Calculated properties

AlCa5In4 (space group No. 123), using the Ca5Mg4Al cell parameters by PET-OMAD-S (machine-learned potential) => compression modulus 26 GPa
KCs3I4 (space group Cmmm) by LDA => compression modulus 14 GPa
AlPt4Zn3 (space group No. 139) by GGA-PBEsol => compression modulus 204 GPa
Li4MnPd5 (space group No. 123) by GGA-PBEsol (remark: not the ground state) => compression modulus 95 GPa
CdPb4SeTe4 (space group No. 44) by SevenNet-l3i5 (machine-learned potential) => compression modulus 33 GPa
O7PdY4 (space group No. 12) by SevenNet-0 (machine-learned potential) => compression modulus 125 GPa
H6PbSr (space group No. 148) by GGA-PBEsol => compression modulus 28 GPa
LuN2OTa (space group No. 99), at 10 GPa by HSE12s+SOC => compression modulus 197 GPa